DFT results

## LaBiO$_{2}$Te (I4mm)
r²SCAN + spin-orbit coupling results
remark: The undoped crystal's own electrons and holes change the coefficient by 10 μV/K or more up to 10¹⁸ per cm³ at 600 K and up to 10¹⁹ at 900 K, and the second set's often at heavier doping and lower temperature too. Those values hang on the gap, and on giving electrons and holes the same relaxation time. r2SCAN usually makes a gap too narrow. HSE06 gives these bands a gap of 1.01 eV
undoped carriers of each sign (600 K): 5.1e+16 per cm³
undoped carriers of each sign (900 K): 1.5e+18 per cm³

## BaCu$_{2}$SnSeS$_{3}$ (P1)
r²SCAN + spin-orbit coupling results
remark: The undoped crystal's own electrons and holes change the coefficient by 10 μV/K or more up to 10¹⁸ per cm³ at 900 K, and the second set's often at heavier doping and lower temperature too. Those values hang on the gap, and on giving electrons and holes the same relaxation time. r2SCAN usually makes a gap too narrow. HSE06 gives these bands a gap of 1.97 eV
undoped carriers of each sign (600 K): 1e+15 per cm³
undoped carriers of each sign (900 K): 9.7e+16 per cm³

## MgTiNi$_{2}$Sb$_{2}$ (I-42d)
r²SCAN + spin-orbit coupling results
remark: The undoped crystal's own electrons and holes change the coefficient by 10 μV/K or more up to 10¹⁹ per cm³ at 600 K and up to 10²⁰ at 900 K, and the second set's often at heavier doping and lower temperature too. Those values hang on the gap, and on giving electrons and holes the same relaxation time. HSE06 gives these bands a gap of 0.54 eV
undoped carriers of each sign (300 K): 8.7e+15 per cm³
undoped carriers of each sign (600 K): 2.2e+18 per cm³
undoped carriers of each sign (900 K): 2e+19 per cm³

## HfNiSi (Pnma)
r²SCAN + spin-orbit coupling results
remark: The undoped crystal's own electrons and holes change the coefficient by 10 μV/K or more up to 10²⁰ per cm³ at 300 K, up to 10²¹ at 600 K and up to 10²¹ at 900 K, and the second set's often at heavier doping and lower temperature too. Those values, of which some even have their sign reversed, hang on the overlap, and on giving electrons and holes the same relaxation time. HSE06 gives these bands no gap
undoped carriers of each sign (300 K): 1.9e+20 per cm³
undoped carriers of each sign (600 K): 3.7e+20 per cm³
undoped carriers of each sign (900 K): 6.8e+20 per cm³

## Bi2Cu2O2TeS (P4mm)
r²SCAN + spin-orbit coupling results
remark: The undoped crystal's own electrons and holes change the coefficient by 10 μV/K or more up to 10²⁰ per cm³ at 300 K, up to 10²⁰ at 600 K and up to 10²¹ at 900 K, and the second set's often at heavier doping and lower temperature too. Those values hang on the gap, and on giving electrons and holes the same relaxation time. r2SCAN usually makes a gap too narrow. HSE06 gives these bands a gap of 0.27 eV
undoped carriers of each sign (300 K): 1.1e+19 per cm³
undoped carriers of each sign (600 K): 5.5e+19 per cm³
undoped carriers of each sign (900 K): 1.2e+20 per cm³

## monoclinic Sr2IrNbO6 (No. 12)
r²SCAN + spin-orbit coupling results
remark: The undoped crystal's own electrons and holes change the coefficient by 10 μV/K or more up to 10¹⁸ per cm³ at 900 K, and the second set's often at heavier doping and lower temperature too. Those values hang on the gap, and on giving electrons and holes the same relaxation time. r2SCAN usually makes a gap too narrow. HSE06 gives these bands a gap of 2.55 eV
undoped carriers of each sign (900 K): 8.3e+16 per cm³

## Pt5AlP (P4/mmm)
HSE06 + spin-orbit coupling results
undoped carriers of each sign (300 K): 1.2e+21 per cm³
undoped carriers of each sign (600 K): 1.2e+21 per cm³
undoped carriers of each sign (900 K): 1.3e+21 per cm³

## Ca$_{4}$SbAsO (I4mm)
HSE06 + spin-orbit coupling results
undoped carriers of each sign (900 K): 9.7e+14 per cm³

## YAgSn$_{2}$Se$_{4}$ (P2/m)
r²SCAN + spin-orbit coupling results
remark: The undoped crystal's own electrons and holes change the coefficient by 10 μV/K or more up to 10¹⁸ per cm³ at 600 K and up to 10¹⁹ at 900 K, and the second set's often at heavier doping and lower temperature too. Those values hang on the gap, and on giving electrons and holes the same relaxation time. r2SCAN usually makes a gap too narrow. HSE06 gives these bands a gap of 0.90 eV
undoped carriers of each sign (300 K): 6.3e+13 per cm³
undoped carriers of each sign (600 K): 1.7e+17 per cm³
undoped carriers of each sign (900 K): 3.3e+18 per cm³

## Ca2ZnAsN (P21/m)
HSE06 + spin-orbit coupling results
undoped carriers of each sign (900 K): 1.6e+16 per cm³

## Re$_{2}$SbO$_{6}$ (C2/c)
HSE06 + spin-orbit coupling results
undoped carriers of each sign (300 K): 2e+21 per cm³
undoped carriers of each sign (600 K): 2.1e+21 per cm³
undoped carriers of each sign (900 K): 2.1e+21 per cm³

## CaPdP$_{2}$O$_{7}$ (Imma)
r²SCAN + spin-orbit coupling results
remark: The undoped crystal's own electrons and holes change the coefficient by 10 μV/K or more up to 10¹⁸ per cm³ at 600 K and up to 10¹⁹ at 900 K, and the second set's often at heavier doping and lower temperature too. Those values hang on the gap, and on giving electrons and holes the same relaxation time. r2SCAN usually makes a gap too narrow. HSE06 gives these bands a gap of 2.38 eV
undoped carriers of each sign (600 K): 5e+17 per cm³
undoped carriers of each sign (900 K): 8.9e+18 per cm³

## lead sulphide (PbS) (Cmcm)
r²SCAN + spin-orbit coupling results
remark: The undoped crystal's own electrons and holes change the coefficient by 10 μV/K or more up to 10¹⁸ per cm³ at 900 K, and the second set's often at heavier doping and lower temperature too. Those values hang on the gap, and on giving electrons and holes the same relaxation time. r2SCAN usually makes a gap too narrow. HSE06 gives these bands a gap of 1.29 eV
undoped carriers of each sign (600 K): 1.8e+15 per cm³
undoped carriers of each sign (900 K): 1.5e+17 per cm³

## CoSc$_{7}$Br$_{12}$ (R-3)
HSE06 + spin-orbit coupling results
remark: The electrons are so heavy that they may hop rather than move in bands, which the calculation assumes
undoped carriers of each sign (300 K): 2.8e+15 per cm³
undoped carriers of each sign (600 K): 3.3e+18 per cm³
undoped carriers of each sign (900 K): 4.1e+19 per cm³

## CdInSbTe (R3m)
HSE06 + spin-orbit coupling results
undoped carriers of each sign (300 K): 2.3e+13 per cm³
undoped carriers of each sign (600 K): 1.8e+16 per cm³
undoped carriers of each sign (900 K): 2.4e+17 per cm³

## K$_{5}$AuP$_{2}$ (P6$_{3}$/mmc)
HSE06 + spin-orbit coupling results
undoped carriers of each sign (900 K): 1e+17 per cm³

## ordered BaTe$_{0.5}$Se$_{2.5}$ (Cm)
r²SCAN + spin-orbit coupling results
remark: The undoped crystal's own electrons and holes change the coefficient by 10 μV/K or more up to 10¹⁸ per cm³ at 600 K and up to 10¹⁹ at 900 K, and the second set's often at heavier doping and lower temperature too. Those values, of which some even have their sign reversed, hang on the gap, and on giving electrons and holes the same relaxation time. r2SCAN usually makes a gap too narrow. HSE06 gives these bands a gap of 0.99 eV
undoped carriers of each sign (300 K): 1e+14 per cm³
undoped carriers of each sign (600 K): 1.5e+17 per cm³
undoped carriers of each sign (900 K): 2.5e+18 per cm³

## antimony selenide iodide (SbSeI) (Pnma)
r²SCAN + spin-orbit coupling results
remark: The undoped crystal's own electrons and holes change the coefficient by 10 μV/K or more up to 10¹⁸ per cm³ at 900 K, and the second set's often at heavier doping and lower temperature too. Those values hang on the gap, and on giving electrons and holes the same relaxation time. r2SCAN usually makes a gap too narrow. HSE06 gives these bands a gap of 1.81 eV
undoped carriers of each sign (900 K): 3.7e+16 per cm³

## ordered Hg$_{0.2}$Cd$_{0.8}$Se (R3m)
HSE06 + spin-orbit coupling results
undoped carriers of each sign (600 K): 2.4e+15 per cm³
undoped carriers of each sign (900 K): 8e+16 per cm³

## Ag$_{2}$Zn$_{2}$TeO$_{6}$ (C2/m)
r²SCAN + spin-orbit coupling results
remark: The undoped crystal's own electrons and holes change the coefficient by 10 μV/K or more up to 10¹⁸ per cm³ at 900 K, and the second set's often at heavier doping and lower temperature too. Those values hang on the gap, and on giving electrons and holes the same relaxation time. r2SCAN usually makes a gap too narrow. HSE06 gives these bands a gap of 2.12 eV
undoped carriers of each sign (600 K): 2.1e+15 per cm³
undoped carriers of each sign (900 K): 1.4e+17 per cm³

## hexagonal gallium monosulfide
r²SCAN + spin-orbit coupling results
undoped carriers of each sign (900 K): 9.6e+14 per cm³

## half-Heusler MgCuBi (F-43m)
HSE06 + spin-orbit coupling results
undoped carriers of each sign (300 K): 1.3e+21 per cm³
undoped carriers of each sign (600 K): 1.3e+21 per cm³
undoped carriers of each sign (900 K): 1.3e+21 per cm³

## Ag$_{2}$PbGeS$_{4}$ (Ama2)
r²SCAN + spin-orbit coupling results
remark: The undoped crystal's own electrons and holes change the coefficient by 10 μV/K or more up to 10¹⁸ per cm³ at 900 K, and the second set's often at heavier doping and lower temperature too. Those values hang on the gap, and on giving electrons and holes the same relaxation time. r2SCAN usually makes a gap too narrow. HSE06 gives these bands a gap of 1.84 eV
undoped carriers of each sign (600 K): 5.4e+14 per cm³
undoped carriers of each sign (900 K): 7.6e+16 per cm³

## CdSnSbP (I2$_{1}$2$_{1}$2$_{1}$)
HSE06 + spin-orbit coupling results
undoped carriers of each sign (300 K): 3.6e+15 per cm³
undoped carriers of each sign (600 K): 2.3e+17 per cm³
undoped carriers of each sign (900 K): 1.4e+18 per cm³